{"formula": "Zr8N2O3", "sg": "C2/m", "case": "(110) surface, 11.0 Å film", "xc": "DFT-PBEsol", "average DOS within approximately ±0.2 eV of the Fermi level [states/eV per atom]": 0.776}
{"formula": "Pb₃CdS₄ (100)", "sg": "Imm2", "case": "6.1 Å thick layer", "xc": "DFT-HSE06", "theoretical direct band gap [eV]": 1.292}
{"formula": "GeSbTe₃", "sg": "R3m", "case": "free-standing 2D crystal, 3L", "xc": "DFT-r2SCAN", "remark": "doubtful", "vacuum work function [eV]": 4.9}
{"formula": "Co3Pd", "sg": "P63/mmc", "xc": "DFT-PBEsol", "average DOS within approximately ±0.2 eV of the Fermi level [states/eV per atom]": 0.667, "spin polarization near the Fermi level [%]": -55.42, "GH [GPa]": 96.38, "VRH Young's modulus [GPa]": 252.9, "second-order elastic constant C11 [GPa]": 339.4, "second-order elastic constant C12 [GPa]": 183.8}
{"formula": "MgHf₄Zr₅ (101)", "sg": "P4/mmm", "case": "9.3 Å thick layer", "xc": "SOGGA", "vacuum work function [eV]": 3.4}
{"formula": "ordered In₀.₆Al₀.₄P (100)", "sg": "C2", "case": "13.5 Å thick layer", "xc": "DFT-r2SCAN", "CBM depth below vacuum [eV]": 4.1}
{"formula": "CaMg₂Cu₄", "sg": "I4/mmm", "case": "neutral Ca monovacancy, 28-atom supercell", "xc": "AM05", "average DOS within approximately ±0.4 eV of the Fermi level [states/eV per atom]": 0.362}
{"formula": "Ni₄CuRhAl₈", "sg": "Cmmm", "xc": "PET-OMat-S (machine-learned potential)", "formation energy from the elements [eV per atom]": -0.2}
{"formula": "HgZnSSe", "sg": "P2221", "case": "(110) surface, 12.2 Å film", "xc": "HLE17", "CBM depth below vacuum [eV]": 5.4}
{"formula": "HfTaNbC3", "sg": "P4mm", "case": "neutral C vacancy (next to 1 Hf, 4 Nb and 1 Ta), 48-atom cell, from the pure elements", "xc": "DFT-r2SCAN", "defect formation enthalpy ΔHf [eV]": 0.8}
{"formula": "Co₄NiVS₈", "sg": "R3m", "case": "neutral Ni-on-S antisite defect (next to 4 Co), vs. pure elements, 28 atoms/cell", "xc": "DFT-r2SCAN", "remark": "doubtful", "defect formation enthalpy ΔHf [eV]": 3.1}
{"formula": "ScTaFe4", "sg": "F-43m", "case": "Zr substituting for Ta, 1 in 4", "xc": "AM05", "average DOS within approximately ±0.4 eV of the Fermi level [states/eV per atom]": 0.876, "spin polarization near the Fermi level [%]": -6.35, "net spin magnetisation per cell [μ_B]": 25.55, "maximum local spin moment [μ_B]": 1.876}
{"formula": "potassium hexafluoroiridate(V)", "sg": "R3̄m", "xc": "DFT-r2SCAN", "formation energy from the elements [eV per atom]": -2.1}
{"formula": "MgZnGeSiO6", "sg": "Cc", "xc": "rigid-ion Morse (force field)", "transverse elastic wave velocity in the polycrystal [km/s]": 3.409, "Debye temperature derived from elastic moduli [K]": 496.2}
{"formula": "cubic Laves phase YCo₂", "case": "Ta atom occupying an Y lattice site, site fraction 1/8", "xc": "DFT-r2SCAN", "substitution energy [eV]": 0.8}
{"formula": "ordered W₀.₇₅Mo₀.₂₅Mn₂", "sg": "P3m1", "case": "neutral W-on-Mn antisite defect (site 4 of 4), vs. pure elements, 36 atoms/cell", "xc": "DFT-HSE06", "remark": "doubtful: it includes the strain energy of another functional's geometry", "defect formation enthalpy ΔHf [eV]": -1.4}
{"formula": "TaPt₂", "sg": "I4/mmm", "xc": "r2SCAN+SOC", "average DOS within approximately ±0.2 eV of the Fermi level [states/eV per atom]": 0.395, "average electron speed at the Fermi level [10⁵ m/s]": 5.144}
{"formula": "Co₂Pt₃Cu (101)", "sg": "P4/mmm", "case": "10.4 Å thick layer", "xc": "AM05", "magnetization M [μB per atom]": 0.8}
{"formula": "MgFe₆Ge₆", "sg": "P6/mmm", "case": "neutral Ge monovacancy (site 2 of 3), 39-atom supercell", "xc": "DFT (LDA)", "average DOS within approximately ±0.4 eV of the Fermi level [states/eV per atom]": 0.710, "spin polarization near the Fermi level [%]": -27.80, "net spin magnetisation per cell [μ_B]": 34.45, "maximum local spin moment [μ_B]": 2.159}
{"formula": "Pb₂CdS₃", "sg": "P3̄m1", "case": "neutral Cd-on-Pb antisite defect, 24-atom supercell", "xc": "SCAN", "theoretical largest energy gap near the Fermi level [eV]": 0.751, "theoretical HOMO-LUMO energy gap ΔEHL [eV]": 0.751}
{"formula": "Pt₄In", "case": "(100) surface slab, thickness ≈ 9 Å, indexed as {310} in the underlying cubic cell, Ni substituted for the outermost Pt", "xc": "DFT-PBEsol", "average nearest-neighbour interatomic distance [Å]": 2.610, "z_max − z_min of the atomic positions [Å]": 7.777, "substituent–host NN distance in the slab [Å]": 2.426}
{"formula": "Mg₂Pt₃Pd₈ (010)", "sg": "P1̄", "case": "5.9 Å thick layer", "xc": "DFT-PBEsol", "E_surf [J/m^2]": 1.9}
{"formula": "tetragonal strontium molybdate", "case": "Mg atom occupying a Mo lattice site, site fraction 1/4", "xc": "PBEsol+SOC", "net spin magnetisation per cell [μ_B]": 4, "maximum local spin moment [μ_B]": 0.688, "largest magnitude of the atomic orbital moment μL [μ_B]": 0.006}
{"formula": "Ag3Cu7", "sg": "Pmmm", "case": "(110) surface, 8.1 Å film", "xc": "HSE12s", "remark": "doubtful: the cells may differ in a second way, such as a distortion that only some of them made, so their differences needn't come from the stated change", "vacuum work function [eV]": 4.4}
{"formula": "Ni₂Cu₂Al₂In", "sg": "Amm2", "xc": "DFT-PBEsol", "average DOS within approximately ±0.4 eV of the Fermi level [states/eV per atom]": 0.366, "formation energy referenced to the I4mm phases of Ni₂Cu₂Al₃ and Ni₂Cu₂In₃ [meV/atom]": 41.31}
{"formula": "ordered Mg₀.₆₂₅Zn₀.₃₇₅", "sg": "P6₃/mcm", "case": "Au atom occupying a Mg lattice site (8-fold site), site fraction 1/20", "xc": "SCAN+rVV10", "average DOS within approximately ±0.4 eV of the Fermi level [states/eV per atom]": 0.318}
{"formula": "Ta₂Nb₃CN₄", "sg": "P6̄m2", "case": "Mo atom occupying a Nb lattice site (site 2 of 2), site fraction 1/12", "xc": "r2SCAN+rVV10", "average DOS within approximately ±0.4 eV of the Fermi level [states/eV per atom]": 0.237}
{"formula": "Ti₂TaCu₆", "sg": "P6/mmm", "xc": "EAM (force field)", "remark": "without LO-TO splitting", "ω_max(Γ) [cm⁻¹]": 254}
{"formula": "TiCuAl₆", "sg": "Cmmm", "case": "neutral Cu-on-Ti antisite defect, 32-atom supercell", "xc": "DFT-r2SCAN", "mean radial displacement of the defect's first coordination shell (positive outward) [Å]": -0.014, "largest host-atom relaxation distance [Å]": 0.036}
{"formula": "RbNa₂SbO₄ (100)", "sg": "I4̄2m", "case": "5.9 Å thick layer", "xc": "r2SCAN+D3(BJ)-ATM", "CBM depth below vacuum [eV]": 3.0}
{"formula": "Ca₄InSb (101)", "sg": "P4/mmm", "case": "4.3 Å thick layer", "xc": "DFT-r2SCAN", "E_surf [J/m^2]": 0.5}
{"formula": "Hf₈Ni₆CuAu", "sg": "Cm", "xc": "DFT (LDA)", "remark": "doubtful: it includes the strain energy of another functional's geometry", "formation energy from the elements [eV per atom]": -0.5}